Simulation summary

Sc2MoO6(0 0 1) in P4_2/mnm, 13.9 Å film by HSE06 hybrid DFT -> calculated minimum direct energy gap 3.108 eV
InGa3Se4 in Cm by HSE06+D3 -> calculated minimum direct energy gap 1.663 eV
BiAsS3(0 1 0) in Pnma, 7.5 Å film by r2SCAN meta-GGA -> calculated minimum direct energy gap 1.523 eV
In4GaPSb4 in Cm, (010) surface, 8.9 Å film by HISS -> calculated minimum direct energy gap 1.713 eV